First-principles data

Formula & Symmetry & System & Functional & Result \\
\hline
chalcopyrite CuGaSe$_{2}$ & - & Re substitutional on Cu, substitution level 1/8 & r²SCAN & lattice parameter along the a axis 5.653 Å; lattice constant c 11.12 Å; average distance from the dopant site to its 4 nearest neighbors 2.376 Å; volume change per atom 1.814 % \\
VCrB$_{2}$ & Amm2 & Mo substitutional on vanadium, substitution level 1/7 & r²SCAN & lattice parameter along the a axis 2.938 Å; lattice constant b 2.983 Å; lattice constant c 7.933 Å; average distance from the dopant site to its 7 nearest neighbors 2.256 Å; volume change per atom 1.342 % \\
Cu$_{2}$GeS$_{3}$ & Imm2 & As substitutional on Ge, substitution level 1/5 & r²SCAN & lattice parameter along the a axis 3.823 Å; lattice constant b 11.05 Å; lattice constant c 5.246 Å; average distance from the dopant site to its 4 nearest neighbors 2.437 Å; volume change per atom 0.909 % \\
Mg2ZrTiN4 & P2/m & P substituting for N (next to 3 Mg, 1 Ti and 2 Zr), 1 in 16 & r²SCAN & lattice parameter along the a axis 5.454 Å; lattice constant b 3.196 Å; lattice constant c 5.441 Å; average distance from the dopant site to its 6 nearest neighbors 2.415 Å; volume change per atom 5.688 % \\